First-principles data

Slack's formula on r²SCAN+rVV10's elastic constants predicts that SnRb2As2 in Ibam has a κL (Slack, 300 K) of 0.301 W/(m·K). phonons alone in r²SCAN, at 300 K predicts that GaRu3Sc4 in R-3m has a r2SCAN electron mean free path at 300 K, including any spin-orbit correction of 8.6 nm and a ρph(300 K) of 19.44 μΩ·cm. perturbation theory (r²SCAN) gives GaZn2CuTe4 in I-42m an electronic relative permittivity εel provided to AMSET of 9.4. HSE06 gives nickel tellurite in Pnma a formation enthalpy of -1.14 eV per atom. r2SCAN gives TmPm3 in P6_3/mmc a density of 7.31 g/cm3 and a total DOS at the Fermi energy of 1.22 per eV per atom. Boltzmann equation in r²SCAN gives LiMgPdSn-type AlCoFeTi a highest-to-lowest directional ratio of lattice thermal conductivity κl at 300 K obtained by solving the BTE with r2SCAN force constants of 1.00, a lowest principal lattice thermal conductivity at 300 K from the phonon Boltzmann equation with r2SCAN force constants of 71.99 W/(m·K), a mean phonon Γ/ω (r2SCAN, 300 K) of 0.2 % and a κl,avg (300 K, phonon BTE, r2SCAN) of 71.99 W/(m·K). HSE06 predicts that calcium orthostannate in Pbam has a computed VBM–CBM gap of 4.50 eV. In experiments on Ca2SnO4 (Pbam), the band gap is 5.05 eV. r²SCAN, with independent particles gives InAgMg14 in P3m1 a k (film, λ = 365 nm) of 3.29 and an optical constant n of the film at a wavelength of 365 nm of 0.35. r2SCAN predicts that delafossite silver cobalt oxide in R-3m (no spin) has an atomic volume of 10.9 Å³ per atom. r2SCAN gives GaSc3O6 in Cmc2_1 a magnetization M of 0.00 μB per atom. r²SCANh predicts that AuTl3O6 in P-1 has an atomic volume of 13.5 Å³ per atom. r2SCAN gives CuHf3Si3 in C2/m a bulk modulus of 163 GPa.